DFT results

At the r²SCAN level, SiO₂/4H-SiC(0001) interface with V on the Si site (1.74×10¹⁴ atoms/cm²) (remark: energies inside the oxide are probably several eV too high; an idealized interface; this method failed its lab check) shows an energy relative to the main interface site (in place of Si, in the interior of 4H-SiC) of 0.78 eV, an energy relative to the main interface site (in place of Si, in the fifth atomic layer of 4H-SiC) of 0.78 eV, an energy relative to the main interface site (in place of Si, in the third atomic layer of 4H-SiC) of 0.67 eV, an energy relative to the main interface site (in place of Si, in the first atomic layer of 4H-SiC) of 0.00 eV, an energy relative to the main interface site (in place of Si, in the interface) of 0.31 eV and an energy relative to the main interface site (in place of Si, in the interior of SiO2) of 0.83 eV. According to r²SCAN, In_Ge or In_Si at the interface between Si and the Si₀.₇₅Ge₀.₂₅(001) substrate (1.66×10¹⁴ atoms/cm²) (remark: the alloy is an ordered stand-in) has an energy relative to the main interface site (in place of Si, in the interior of Si0.75Ge0.25) of 0.03 eV, an energy relative to the main interface site (in place of Ge, in the interior of Si0.75Ge0.25) of 0.05 eV, an energy relative to the main interface site (in place of Si, in the sixth atomic layer of Si0.75Ge0.25) of -0.03 eV, an energy relative to the main interface site (in place of Ge, in the third atomic layer of Si0.75Ge0.25) of 0.05 eV, an energy relative to the main interface site (in place of Si, in the third atomic layer of Si0.75Ge0.25) of 0.00 eV and an energy relative to the main interface site (in place of Si, in the second atomic layer of Si0.75Ge0.25) of 0.01 eV.